N12 run on CsNaCdO2 (space group C2/m) (remark: doubtful) finished: orientationally averaged effective hole mass (harmonic average) = 2.790 mₑ
vdW-DF2 run on KGaF3 (space group P-1) (remark: doubtful) finished: orientationally averaged effective hole mass (harmonic average) = 5.326 mₑ
r2SCAN meta-GGA run on Sb6O8S (space group R-3) finished: orientationally averaged effective hole mass (harmonic average) = 1.165 mₑ, shear modulus (VRH average) = 17.85 GPa, E_VRH = 45.93 GPa, elastic constant C11 = 89.43 GPa, elastic constant C12 = 25.35 GPa, elastic constant C13 = 12.54 GPa
GGA-PBEsol run on Cs3RbCu2P2 (space group Pm) finished: orientationally averaged effective hole mass (harmonic average) = 0.942 mₑ, shear modulus (VRH average) = 7.14 GPa, E_VRH = 19.18 GPa, Poisson's ratio (Voigt–Reuss–Hill average) = 0.343, vL (polycrystal) = 2.557 km s⁻¹
BEEF-vdW run on GaB3N4 (space group P-43m) finished: orientationally averaged effective hole mass (harmonic average) = 0.668 mₑ, shear modulus (VRH average) = 231.3 GPa, E_VRH = 549.7 GPa, largest normal-mode wavenumber at the simulation cell's Brillouin-zone center = 1002 cm^-1, GaN–BN mixing energy (F-43m endmembers as reference) = 354.2 meV atom⁻¹, Poisson's ratio (Voigt–Reuss–Hill average) = 0.188
DFT-LDA run on FrInO2 (space group I-42d) finished: orientationally averaged effective hole mass (harmonic average) = 3.014 mₑ
GGA-PBEsol run on magnesite (MgCO3), (0001) biaxial strain, ε = +0.75% finished: orientationally averaged effective hole mass (harmonic average) = 2.994 mₑ, total energy per atom referenced to zero strain = 0.753 meV atom⁻¹, direction-averaged in-plane stress σip (positive for tension) = 2.080 GPa
r2SCAN meta-GGA run on Cs2AgSb (space group Cmcm) finished: orientationally averaged effective hole mass (harmonic average) = 1.529 mₑ, largest normal-mode wavenumber at the simulation cell's Brillouin-zone center = 185.4 cm^-1
DFT-LDA run on Ba2ScAgO4 (space group P4/mmm) finished: orientationally averaged effective hole mass (harmonic average) = 0.848 mₑ, shear modulus (VRH average) = 37.11 GPa, E_VRH = 99.25 GPa, elastic constant C11 = 190.2 GPa, elastic constant C12 = 56.74 GPa
DFT-LDA run on Sr2Sc2O5 (space group C2/m) finished: orientationally averaged effective hole mass (harmonic average) = 1.413 mₑ
GGA-PBEsol run on Ag2CuPS4 (space group I-4) finished: orientationally averaged effective hole mass (harmonic average) = 0.808 mₑ, shear modulus (VRH average) = 16.00 GPa, E_VRH = 44.85 GPa, elastic constant C11 = 97.83 GPa, elastic constant C12 = 71.11 GPa
MN12-L run on MgGeO3 (space group C2/m) (remark: doubtful) finished: orientationally averaged effective hole mass (harmonic average) = 1.151 mₑ
r2SCAN+D3(BJ) run on Ca2GeI6 (space group R-3m) (remark: doubtful) finished: orientationally averaged effective hole mass (harmonic average) = 2.420 mₑ
GGA-PBEsol run on Li3H2F (space group Immm) finished: orientationally averaged effective hole mass (harmonic average) = 0.857 mₑ, shear modulus (VRH average) = 44.45 GPa, E_VRH = 100.9 GPa, Poisson's ratio (Voigt–Reuss–Hill average) = 0.135, vL (polycrystal) = 8.550 km s⁻¹
r2SCAN meta-GGA run on InPS3 (space group Immm) (remark: doubtful) finished: orientationally averaged effective hole mass (harmonic average) = 0.882 mₑ
r2SCAN meta-GGA run on MgCd3S2Se2 (space group R3m) finished: orientationally averaged effective hole mass (harmonic average) = 0.565 mₑ
r2SCAN meta-GGA run on B2CTe (space group I-42d) finished: orientationally averaged effective hole mass (harmonic average) = 0.372 mₑ
LDA+U run on Pb3Zn2Se2Te3 (space group R3m) (remark: doubtful: the gap is so narrow that the bands may be inverted) finished: orientationally averaged effective hole mass (harmonic average) = 0.334 mₑ
GGA-PBEsol run on Hf2N2S (space group P63/mmc) finished: orientationally averaged effective hole mass (harmonic average) = 0.422 mₑ, shear modulus (VRH average) = 80.45 GPa, E_VRH = 210.7 GPa, elastic constant C11 = 304.2 GPa, elastic constant C12 = 172.4 GPa
PBEsol+SOC run on BaAl2S4 (space group I422) (remark: doubtful) finished: orientationally averaged effective hole mass (harmonic average) = 0.823 mₑ
r2SCAN meta-GGA run on LaPbO2Cl (space group P21/m) finished: orientationally averaged effective hole mass (harmonic average) = 1.641 mₑ
vdW-DF-cx run on CaAuF5 (space group P-1) (remark: doubtful) finished: orientationally averaged effective hole mass (harmonic average) = 4.163 mₑ
DFT-LDA run on Bi4Sb2S3 (space group P-3m1) finished: orientationally averaged effective hole mass (harmonic average) = 0.173 mₑ, shear modulus (VRH average) = 30.56 GPa, E_VRH = 76.29 GPa, elastic constant C11 = 106.5 GPa, elastic constant C12 = 31.79 GPa
r2SCAN meta-GGA run on Pb6STe5 (space group P-3m1) finished: orientationally averaged effective hole mass (harmonic average) = 0.141 mₑ